Simulation summary

According to HSE06 ΔSCF on r2SCAN+rVV10 geometries, an Ir atom (bonded to 9 C) of gaseous (1,3-cyclohexadiene)(methylcyclopentadienyl)iridium (Ir(MeCp)(chd)) (isolated, in vacuum) (remark: its lab check passed, but lacked some of these elements; less sure for a transition metal in a compound) has a core-level Ir 4f7/2 binding-energy shift (relative to Ir bonded to 6 O in gaseous Ir(acac)3) of -0.94 eV. According to r2SCAN ΔSCF on r2SCAN+rVV10 geometries, an Ir atom (in C10H14IrO4; bonded to 4 O, and to 2 N of the surface) of the adsorbed product of the step N-H* + Ir(acac)3 → N-Ir(acac)2* + Hacac on β-Si3N4(0001) termination carrying 6.0 NH2 + 6.0 NH per nm² (coverage = 0.67/nm2) (remark: not checked against measurements; the product may have lower forms; less sure for a transition metal in a compound) has a core-level Ir 4f7/2 binding-energy shift (relative to Ir bonded to 6 O in gaseous Ir(acac)3) of -1.02 eV, an initial-state part of the Ir 4f7/2 shift (relative to Ir bonded to 6 O in gaseous Ir(acac)3) of -0.20 eV and a final-state (screening) part of the Ir 4f7/2 shift (relative to Ir bonded to 6 O in gaseous Ir(acac)3) of -0.82 eV.